## amorphous phase of InGaZnO4 (3 K/ps quench), O atom (bonded to 1 In, 1 Ga and 2 Zn; 2.96 Å from the defect) at an O vacancy holding one H (charge +1; as H on metal; the missing O was bonded to 2 In, 1 Ga and 1 Zn; nearest metals Ga at 1.6 Å, Zn at 2.0 Å, In at 2.2 Å, In at 2.6 Å and Zn at 3.3 Å)
LAK on r²SCAN geometries results
remark: such values missed their lab check; a learned potential made the glass
quadrupole coupling C_Q of ¹⁷O: 1.87 MHz